AlAuNiZr (P-3m1, trigonal) was studied in PBEsol, where its incompressibility equals 157 GPa.
Within PBE0, CsHgLiTe2 (I-4m2, tetragonal) is found to have a calculated largest gap near EF of 2.080 eV and a calculated energy gap between occupied and unoccupied states of 2.080 eV.
A Mn(Ge) center in L12 Fe3Ge (sublattice concentration 1/8) was studied in r2SCAN (remark: doubtful: the run may have ended in a false, metastable or unconverged electronic or spin state), where its energy of substitution equals 1.0 eV.
The (100) surface plane of CoGa2 (I4/mmm, tetragonal) (7.9 Å thick film) was studied in TM (remark: doubtful: it includes the strain energy of another functional's geometry), where its surface energy equals 1.7 J m⁻².
A N(i) (q = 0) center in InMg14Sn (P4/mmm, tetragonal) (vs. pure elements, 32 atoms/cell) was studied in TM (remark: doubtful: it includes the strain energy of another functional's geometry), where its energy of formation equals -1.5 eV.
Within AM05, a Ga(Ge) center (site 1 of 2) in Ge3Hf3N8 (C2, monoclinic) (sublattice concentration 1/6) is found to have a calculated largest gap near EF of 1.905 eV and a calculated energy gap between occupied and unoccupied states of 0.000 eV.
Within r2SCAN, Pd3Sn4 (C2/m, monoclinic) is found to have a V/N of 21 Å3/atom.
Within r2SCAN, the (0001) surface plane of Co2Ga2Sn (P-3m1, trigonal) (9.7 Å thick film) is found to have a surface energy of 1.6 J m⁻².
Within r²SCAN+SOC, Mg2LaZn3 (P6/mmm) is found to have an electronic DOS in a window of about ±0.4 eV centered on the Fermi energy of 0.407 states/eV per atom.
Within vdW-DF-cx, a (110)-cut slab of BaS3V (approximately 11 Å thick) is found to have an electronic DOS in a window of about ±0.2 eV centered on the Fermi energy of 0.653 states/eV per atom, a spin polarization ratio near the Fermi energy of 68.37 % and a maximum atom-resolved spin moment of 0.717 μB.
Within mTASK, KNaSr2Br6 (R3) is found to have an electron effective mass of 1.62 m_e.
Within r2SCAN, BeCd4Te5 (I-4) is found to have a unit-cell parameter a of 10.04 Å and a c-axis lattice parameter of 6.389 Å.
Cd substituting for Ag in MgAg2SnSe4 (I-42m) (1 in 10) was studied in r2SCAN, where its energy of substitution equals -0.3 eV.
PdPt3Te7Se (P1) was studied in MACE-MPA-0 (machine-learned potential), where its incompressibility equals 71 GPa.
Within r2SCAN, a V(Si) (q = 0) center (site 3 of 6) in C2Ge2Si3Sn (Pm, monoclinic) (calculated in a cell of 32 atoms) is found to have an electronic DOS in a window of about ±0.4 eV centered on the Fermi energy of 0.149 states/eV per atom.
Within r²SCAN+rVV10, an ultrathin sheet of C2MnO6 (R-3, rhombohedral) (2-layer-thick film) is found to have a mean nearest-neighbor separation of 1.349 Å, a thickness excluding van der Waals radii of 7.205 Å and an average interlayer distance d of 5.025 Å.